First-principles data

We ran HSE06@PBE on ordered W0.25Mo0.75Te2 [No. 187] and found that its calculated smallest direct gap is 1.473 eV. When Cs2ZnS2 [No. 72] (+4.5% equibiaxial strain in (001)) is calculated with HSE06@PBE, the calculated smallest direct gap is 3.813 eV.